First-principles data

HSE06 predicts that Pb7SnS6Se2 (C2/m) ((100) in-plane biaxial strain of -1.5%) has a calculated minimum direct band gap of 0.582 eV, a total energy per atom referenced to zero strain of 3.248 meV atom⁻¹ and a mean biaxial stress (tension positive) of -1.298 GPa.